Simulation summary

compound & space group & system & theory & remark & result \\
\hline
tetragonal BaZnGa$_{2}$In & I-4m2 & same cell size and shape as BaZnGa$_{2}$Al & SOGGA & - & density of states within about 0.2 eV of the Fermi level 0.273 states/eV per atom \\
hexagonal Co$_{4}$PdCu & P-6 & - & WC & - & density of states within about 0.2 eV of the Fermi level 0.920 states/eV per atom; spin polarisation near the Fermi level -68.84 %; largest spin moment on one atom 1.766 μB \\
tetragonal Pt$_{5}$Ni$_{2}$ & I4/mmm & +1.5% [110] uniaxial strain & HSE & doubtful: the cells may be in different spin or electronic states, so their differences needn't come from the stated change & density of states within about 0.2 eV of the Fermi level 0.543 states/eV per atom; spin polarisation near the Fermi level -45.68 %; largest spin moment on one atom 1.089 μB; energy relative to the unstrained cell -3.116 meV/atom; uniaxial stress, positive in tension 0.423 GPa \\
monoclinic FeSi$_{2}$ & C2/m & - & LDA & - & density of states within about 0.2 eV of the Fermi level 0.439 states/eV per atom; energy relative to the Cmce structure 84.24 meV/atom \\
hexagonal NbAu$_{2}$ & P6/mmm & -1.5% (11-20) biaxial strain & GGA-PBEsol & - & density of states within about 0.2 eV of the Fermi level 0.315 states/eV per atom; energy relative to the unstrained cell 9.592 meV/atom; mean in-plane stress, positive in tension -6.312 GPa \\
tetragonal Co$_{2}$NiAl$_{5}$ & I4mm & - & LDA & - & density of states within about 0.2 eV of the Fermi level 0.504 states/eV per atom \\
orthorhombic IrCoRhAl$_{4}$ & Amm2 & - & r²SCAN & - & density of states within about 0.2 eV of the Fermi level 0.381 states/eV per atom \\
hexagonal Sc$_{2}$TiO & P6$_{3}$/mmc & +2% (0001) biaxial strain & rev-vdW-DF2+U & - & density of states within about 0.2 eV of the Fermi level 0.797 states/eV per atom \\
B1 HfN & - & ε = +2.4% along [111], all other strain components zero & r²SCAN & - & density of states within about 0.2 eV of the Fermi level 0.305 states/eV per atom; mean Fermi velocity 10.69 10⁵ m/s; energy relative to the unstrained cell 9.080 meV/atom; uniaxial stress, positive in tension 10.24 GPa \\
orthorhombic Hf$_{3}$AlC & Cmcm & - & r2SCAN+SOC & - & density of states within about 0.2 eV of the Fermi level 0.492 states/eV per atom \\
tetragonal Hf$_{5}$Os$_{4}$Co & P4/mmm & +1.5% (001) biaxial strain & HSE & - & density of states within about 0.2 eV of the Fermi level 0.194 states/eV per atom \\
fluorite-type PtSn2 & Fm-3m & +1.5% biaxial strain in the (111) plane & HSE & - & density of states within about 0.2 eV of the Fermi level 0.282 states/eV per atom; mean Fermi velocity 10.34 10⁵ m/s; energy relative to the unstrained cell 4.765 meV/atom; mean in-plane stress, positive in tension 2.252 GPa \\
tetragonal HfW$_{2}$N & P4/nmm & same cell size and shape as HfTa$_{2}$N & r2SCAN-L & - & density of states within about 0.2 eV of the Fermi level 0.532 states/eV per atom \\
orthorhombic CoNi$_{2}$ & Cmcm & - & HSE03 & - & density of states within about 0.2 eV of the Fermi level 0.410 states/eV per atom; spin polarisation near the Fermi level -47.74 %; largest spin moment on one atom 2.216 μB \\
hexagonal MnNi$_{6}$Hg & P-6m2 & same cell size and shape as MnNi$_{6}$Zn & r2SCAN-L & - & density of states within about 0.2 eV of the Fermi level 0.860 states/eV per atom; spin polarisation near the Fermi level -51.55 %; largest spin moment on one atom 3.441 μB \\
tetragonal RuCoCuAl & P4mm & sheared by +3% between the [001] and [110] axes & vdW-DF & - & density of states within about 0.2 eV of the Fermi level 1.229 states/eV per atom; mean Fermi velocity 2.545 10⁵ m/s; spin polarisation near the Fermi level -35.39 %; largest spin moment on one atom 0.913 μB \\
In4BPSb4 & R3m & - & r²SCAN & - & density of states within about 0.2 eV of the Fermi level 0.116 states/eV per atom \\
MgNbFe2 & Fm-3m & - & MN15-L & - & density of states within about 0.2 eV of the Fermi level 0.805 states/eV per atom; mean Fermi velocity 2.386 10⁵ m/s; spin polarisation near the Fermi level -36.87 %; largest spin moment on one atom 3.223 μB \\
NiAs-type ScTe & - & -0.8% [11-20] uniaxial strain & HSE & - & density of states within about 0.2 eV of the Fermi level 0.484 states/eV per atom \\
MgCdCu2O4 & Cmmm & - & vdW-DF-cx & - & density of states within about 0.2 eV of the Fermi level 0.388 states/eV per atom \\
tetragonal La$_{5}$TiSe$_{4}$ & I4/m & - & rMS-RPBEl & - & density of states within about 0.2 eV of the Fermi level 0.722 states/eV per atom; spin polarisation near the Fermi level 1.68 %; largest spin moment on one atom 1.841 μB \\
cubic YSi$_{2}$ & Fm-3m & - & r²SCAN & - & density of states within about 0.2 eV of the Fermi level 0.528 states/eV per atom; mean Fermi velocity 7.835 10⁵ m/s; energy relative to the I41/amd structure 797.0 meV/atom \\
Ti4O5 & I4/m & +3% uniaxial strain along [001] & GFN1-xTB (tight binding) & - & density of states within about 0.2 eV of the Fermi level 2.185 states/eV per atom; energy relative to the unstrained cell 1.907 meV/atom; uniaxial stress, positive in tension 1.451 GPa \\
orthorhombic ordered LaGe$_{0.25}$Si$_{0.75}$ & Pmm2 & +1.5% (001) biaxial strain & GGA-PBEsol & - & density of states within about 0.2 eV of the Fermi level 0.935 states/eV per atom; energy relative to the unstrained cell 5.067 meV/atom; mean in-plane stress, positive in tension 2.057 GPa \\
PbSnZnTe3 & I4mm & - & r2SCAN+SOC & - & density of states within about 0.2 eV of the Fermi level 0.140 states/eV per atom \\
tetragonal Ba$_{2}$IrO$_{4}$ & I4/mmm & under biaxial strain of +1.6% in the (100) plane, other dimensions fixed & GGA-PBEsol & - & density of states within about 0.2 eV of the Fermi level 0.533 states/eV per atom; energy relative to the unstrained cell 6.410 meV/atom; mean in-plane stress, positive in tension 4.008 GPa \\
cubic SmRh$_{3}$B & Pm-3m & - & r²SCAN & - & density of states within about 0.2 eV of the Fermi level 1.925 states/eV per atom; spin polarisation near the Fermi level 77.17 %; largest spin moment on one atom 5.154 μB \\
monoclinic W$_{3}$Ta$_{7}$ & C2/m & - & r2SCAN+rVV10 & - & density of states within about 0.2 eV of the Fermi level 0.923 states/eV per atom \\
trigonal Ti$_{6}$O & P-31m & -1.2% (11-20) biaxial strain & HSE & - & density of states within about 0.2 eV of the Fermi level 0.443 states/eV per atom; energy relative to the unstrained cell 4.009 meV/atom; mean in-plane stress, positive in tension -3.617 GPa \\
tetragonal LaPtIn$_{4}$Ga$_{2}$ & P4/mmm & - & GGA-PBEsol & - & density of states within about 0.2 eV of the Fermi level 0.291 states/eV per atom \\
orthorhombic Pt$_{5}$Zn$_{3}$ & Cmmm & -1% [001] uniaxial strain & WC & - & density of states within about 0.2 eV of the Fermi level 0.551 states/eV per atom \\
trigonal AuAgIn$_{2}$ & P3m1 & at a pressure of 4 GPa & WC & - & density of states within about 0.2 eV of the Fermi level 0.337 states/eV per atom \\